Computed values

scalar-relativistic ωB97M-V gives the Co + Ge system (two neutral atoms in free space) (lowest electronic state found, relative to the separate atoms) (remark: not checked against measurements) an energy relative to the separated atoms at R = 1.2 Å of 35.65 eV, an energy relative to the separated atoms at R = 1.3 Å of 21.57 eV, an energy relative to the separated atoms at R = 1.4 Å of 12.89 eV, an energy relative to the separated atoms at R = 1.5 Å of 7.264 eV, an energy relative to the separated atoms at R = 1.6 Å of 3.563 eV and an energy relative to the separated atoms at R = 1.8 Å of -0.149 eV.

scalar-relativistic CCSD(T) predicts that an isolated pair of neutral Ca and Ga atoms (lowest electronic state found, relative to the separate atoms) (remark: not checked against measurements) has an energy relative to the separated atoms at R = 1.8 Å of 5.993 eV, an energy relative to the separated atoms at R = 2 Å of 3.077 eV, an energy relative to the separated atoms at R = 2.2 Å of 1.488 eV, an energy relative to the separated atoms at R = 2.4 Å of 0.692 eV and an energy relative to the separated atoms at R = 2.6 Å of 0.136 eV.

scalar-relativistic LDA gives an isolated pair of neutral Sc and W atoms (lowest electronic state found, relative to the separate atoms) (remark: not checked against measurements; lacks spin-orbit coupling, which matters here) an energy relative to the separated atoms at R = 1 Å of 128.5 eV, an energy relative to the separated atoms at R = 1.1 Å of 77.98 eV, an energy relative to the separated atoms at R = 1.2 Å of 46.70 eV, an energy relative to the separated atoms at R = 1.3 Å of 26.66 eV, an energy relative to the separated atoms at R = 1.4 Å of 14.05 eV and an energy relative to the separated atoms at R = 1.5 Å of 6.316 eV.

scalar-relativistic CCSD(T) gives the Li + Hg system (two neutral atoms in free space) (lowest electronic state found, relative to the separate atoms) (remark: not checked against measurements) an energy relative to the separated atoms at R = 0.7 Å of 145.9 eV, an energy relative to the separated atoms at R = 0.8 Å of 93.22 eV, an energy relative to the separated atoms at R = 0.9 Å of 60.67 eV, an energy relative to the separated atoms at R = 1 Å of 40.04 eV, an energy relative to the separated atoms at R = 1.1 Å of 26.92 eV and an energy relative to the separated atoms at R = 1.2 Å of 18.46 eV.

scalar-relativistic MP2 gives the H + Cs system (two neutral atoms in free space) (lowest electronic state found, relative to the separate atoms) (remark: not checked against measurements) an energy relative to the separated atoms at R = 0.7 Å of 58.32 eV, an energy relative to the separated atoms at R = 0.8 Å of 38.13 eV, an energy relative to the separated atoms at R = 0.9 Å of 25.20 eV, an energy relative to the separated atoms at R = 1 Å of 17.02 eV, an energy relative to the separated atoms at R = 1.1 Å of 11.80 eV and an energy relative to the separated atoms at R = 1.2 Å of 8.317 eV.

scalar-relativistic r2SCAN gives the Be + Kr system (two neutral atoms in free space) (lowest electronic state found, relative to the separate atoms) (remark: not checked against measurements) an energy relative to the separated atoms at R = 0.35 Å of 900.2 eV, an energy relative to the separated atoms at R = 0.4 Å of 654.2 eV, an energy relative to the separated atoms at R = 0.45 Å of 479.8 eV, an energy relative to the separated atoms at R = 0.5 Å of 357.6 eV, an energy relative to the separated atoms at R = 0.6 Å of 210.9 eV and an energy relative to the separated atoms at R = 0.7 Å of 134.3 eV.

scalar-relativistic CCSD(T) gives the Si + Pb system (two neutral atoms in free space) (lowest electronic state found, relative to the separate atoms) (remark: not checked against measurements) an energy relative to the separated atoms at R = 0.5 Å of 1692.1 eV, an energy relative to the separated atoms at R = 0.7 Å of 581.4 eV, an energy relative to the separated atoms at R = 0.8 Å of 358.1 eV and an energy relative to the separated atoms at R = 0.9 Å of 221.4 eV.

scalar-relativistic r2SCAN predicts that the H + Pd system (two neutral atoms in free space) (lowest electronic state found, relative to the separate atoms) (remark: not checked against measurements) has an energy relative to the separated atoms at R = 0.6 Å of 55.52 eV, an energy relative to the separated atoms at R = 0.7 Å of 29.90 eV, an energy relative to the separated atoms at R = 0.8 Å of 15.90 eV, an energy relative to the separated atoms at R = 0.9 Å of 7.882 eV, an energy relative to the separated atoms at R = 1 Å of 3.157 eV and an energy relative to the separated atoms at R = 1.1 Å of 0.361 eV.